First-principles data

Compound & Case & Theory & Remark & Result \\
\hline
bare (0001)-oriented β-Si$_3$N$_4$ surface & surface Si atom (bonded to 3 N, and to C and Mg of the adsorbate; 0.2 Å below the adsorbate-free surface's top heavy atom) beside reacted MgCp2 (split into C5H5Mg (on N and Si) and C5H5 (on Si)), coverage 0.67 per nm² & r²SCAN ΔSCF on r²SCAN+rVV10 geometries & its lab check passed, but had no case like this; the surface is metastable, as it has a lower form; other products may be lower & E$_B$(Si 2p3/2) (adsorbate-free surface E$_{vac}$ = 0, calibrated to one experimental line) 107.33 eV; Si 2p3/2 binding energy shift relative to the substrate peak 0.52 eV; ΔBE_initial(Si 2p3/2) vs. substrate peak 0.79 eV; final-state (screening) contribution to the Si 2p3/2 binding energy shift from the substrate line -0.27 eV \\
H-terminated Si(100)-(2×1) (one H per dimer atom) & surface Si atom (bonded to H and 2 Si, and to O of the adsorbate; level with the adsorbate-free surface's top heavy atom) beside reacted MoOCl4 (split into Cl4Mo (on H) and O (on Si)), coverage 0.85 per nm² & HSE06 ΔSCF on r²SCAN+rVV10 geometries & its lab check passed, but had no case like this; other products may be lower & E$_B$(Si 2p3/2) (adsorbate-free surface E$_{vac}$ = 0, calibrated to one experimental line) 105.36 eV; Si 2p3/2 binding energy shift relative to the substrate peak 1.44 eV \\